First-principles data

compound  symmetry  case  functional  remark  result
orthorhombic NbBiO₄  #65  -  PET-OMat-S (machine-learned potential)  -  lowest ω_opt(Γ) (< 0 if imaginary) -205.7 1/cm
orthorhombic GaSc₄In₂N₇  #44  -  revPBE  doubtful: it includes the strain energy of another functional's geometry  E_f -0.82 eV per atom
tetragonal BeLiAs  #129  +2.25% (110) biaxial strain, out-of-plane dimension fixed  PBE  -  mean NN distance 2.484 Å; minimum distance from Li to its nearest neighbors 2.746 Å; largest Li–ligand distance in the first coordination shell 2.902 Å
orthorhombic Si₂CN₄  #41  +2.4% (001) biaxial strain, out-of-plane dimension fixed  PBEsol  -  mean NN distance 1.518 Å; minimum distance from Si to its nearest neighbors 1.732 Å; largest Si–ligand distance in the first coordination shell 1.770 Å